Computed values

## β-Si3N4(0001) terminated with 6.0 NH2 and 6.0 NH groups per nm², reaction N-Zr(NMe2)3* + NH3 + NH3 → N-Zr(NH2)(NMe2)2* + HNMe2 + NH3 (co-reactant's ligand exchange; following N-H* + Zr(NMe2)4 → N-Zr(NMe2)3* + HNMe2; the grafted Zr is bonded to one NH and one NH2 of the surface), simulation cell of area 1.50 nm²
rev-vdW-DF2//r2SCAN+rVV10 results
remark: not checked against measurements; includes a rearrangement of the surface
E_co-ads (both molecules, before reaction), negative if bound: -0.86 eV

## (101) surface of α-cristobalite SiO2 with 4.9 Q³ silanols per nm², reaction O-H* + Si2Cl6 + NMe3 → O-Si(SiCl3)Cl2* + NMe3·HCl (first ligand exchange; SiCl3 = trichlorosilyl), simulation cell of area 1.63 nm²
RPBE//r2SCAN+rVV10 results
remark: not checked against measurements
E_co-ads (both molecules, before reaction), negative if bound: 0.25 eV
net energy change from isolated reactants to isolated products at the most favorable site examined: -0.29 eV